crystal & symmetry & system & theory & remark & result \\
\hline
amorphous mixed oxide of indium, gallium and zinc in the atomic proportions 2:1:3 & - & Zn atom (bonded to 5 O; 3.90 Å from the defect) at interstitial H (charge -1; as H on metal; nearest metals Zn at 1.6 Å, Zn at 1.7 Å, In at 2.9 Å, In at 3.1 Å and Zn at 3.3 Å) & r²SCAN & such values missed their lab check; a learned potential made the glass; usually not the lowest form at this charge & electric quadrupole interaction constant C_Q(⁶⁷Zn) 19.5 MHz; EFG asymmetry parameter η 0.87 \\
cluster of 5 Ir atoms on W(110) & - & lowest form found, unreacted with the surface & r²SCAN+rVV10 & this method missed its lab check & binding energy per atom relative to isolated adatoms (positive = bound) 0.24 eV; binding energy of one atom to the rest of the adsorbed cluster, relative to an isolated adatom (positive if bound) 0.41 eV; formation energy per atom relative to the bulk metal -0.42 eV; Eb = (E_slab + n E_atom − E_cluster/slab)/n 8.00 eV; dissociation energy into adsorbed 3-atom and 2-atom clusters 0.82 eV \\
interstitial H in amorphous In-Ga-Zn oxide (In:Ga:Zn = 3:1:2) & - & mean over sites & HSE06 + transition-state theory with r²SCAN prefactors & a learned potential made the glass; not checked against measurements & log₁₀ Γ (Γ in s⁻¹), minimum-barrier O-to-O proton hop, charge +1, T = 100 °C 4.3; log₁₀ Γ (Γ in s⁻¹), minimum-barrier O-to-O proton hop, charge +1, T = 250 °C 6.8; log₁₀ Γ (Γ in s⁻¹), minimum-barrier O-to-O proton hop, charge +1, T = 400 °C 8.2 \\
monoclinic HfO2 & P21/c & Cr on Hf's site, charge -1, spin 3/2, about C1 symmetry, nucleus: O with 3 Hf at 2.07 to 2.12 Å, 2.75 Å from the atom with the most spin & HSE06 & - & isotropic ¹⁷O HFCC -3.17 MHz; A_dip(¹⁷O) (A∥ = A_iso + 2A_dip) -1.09 MHz; eQV_zz/h at the ¹⁷O nucleus 2.11 MHz; EFG asymmetry parameter η 0.35; atomic spin population (Voronoi partitioning) 0.015 electrons; s contribution to the site's PAW-sphere spin magnetisation 0.001 electrons \\